RbGaH2 [Pnma, no. 62], at 300 kelvin by r2SCAN -> median v_g (heat carriers, lowest-κ direction) 1.2 km/s, median relaxation time τ of the heat carriers in the most thermally resistive direction 9.7 ps
CdCl2-type NiCl2 [R-3m], at 300 K by r2SCAN+U+rVV10 -> v_median of heat carriers along the axis of largest κ 2.4 km/s, median lifetime of phonons carrying heat along the best-conducting direction 6.0 ps
BaVO3Cl [Pnma, no. 62], at 600 kelvin by r2SCAN -> median v_g (heat carriers, lowest-κ direction) 1.8 km/s, median relaxation time τ of the heat carriers in the most thermally resistive direction 3.4 ps
SiTe2 [P2_1/c, no. 14], at 300 kelvin by r2SCAN+rVV10 -> median v_g (heat carriers, lowest-κ direction) 0.87 km/s, median relaxation time τ of the heat carriers in the most thermally resistive direction 17 ps
Ba2Cu2ZrSe5 [C2/m, no. 12], at 300 kelvin by r2SCAN+rVV10 -> v_median of heat carriers along the axis of largest κ 1.6 km/s, median lifetime of phonons carrying heat along the best-conducting direction 5.2 ps
NdYbS3 [Cmcm, no. 63], at 300 kelvin by r2SCAN -> median v_g (heat carriers, lowest-κ direction) 1.3 km/s, median relaxation time τ of the heat carriers in the most thermally resistive direction 8.1 ps
InSiSe3 [P-31m], at 300 K by r2SCAN+rVV10 -> v_median of heat carriers along the axis of largest κ 2.1 km/s, median lifetime of phonons carrying heat along the best-conducting direction 16 ps
TlHgO [C2/m, no. 12], at 300 kelvin by r2SCAN+rVV10 -> v_median of heat carriers along the axis of largest κ 1.3 km/s, median lifetime of phonons carrying heat along the best-conducting direction 9.3 ps
InGaS3 [Cmc21], at 300 K by r2SCAN+rVV10 -> median v_g (heat carriers, lowest-κ direction) 1.6 km/s, median relaxation time τ of the heat carriers in the most thermally resistive direction 89 ps
MgAs2O6 [P-31m, no. 162], at 300 kelvin by r2SCAN -> v_median of heat carriers along the axis of largest κ 3.5 km/s, median lifetime of phonons carrying heat along the best-conducting direction 9.7 ps
LaUO2Cl2 [P4mm, no. 99], at 300 kelvin by r2SCAN+U -> v_median of heat carriers along the axis of largest κ 2.0 km/s, median lifetime of phonons carrying heat along the best-conducting direction 4.4 ps
ErSCl [Pmmn], at 300 K by r2SCAN+rVV10 -> v_median of heat carriers along the axis of largest κ 1.8 km/s, median lifetime of phonons carrying heat along the best-conducting direction 20 ps
AuInS2 [R-3m, no. 166], at 600 kelvin by r2SCAN -> median v_g (heat carriers, lowest-κ direction) 1.4 km/s, median relaxation time τ of the heat carriers in the most thermally resistive direction 22 ps
BaMn(PO4)2 [P-3, no. 147], at 600 kelvin by r2SCAN+U -> v_median of heat carriers along the axis of largest κ 2.4 km/s, median lifetime of phonons carrying heat along the best-conducting direction 1.4 ps
Ca2BiVO6 [Cmc2_1, no. 36], at 300 kelvin by r2SCAN -> v_median of heat carriers along the axis of largest κ 2.1 km/s, median lifetime of phonons carrying heat along the best-conducting direction 5.5 ps
BaAgAuGeSe4 [C2, no. 5], at 300 kelvin by r2SCAN+rVV10 -> median v_g (heat carriers, lowest-κ direction) 0.82 km/s, median relaxation time τ of the heat carriers in the most thermally resistive direction 6.2 ps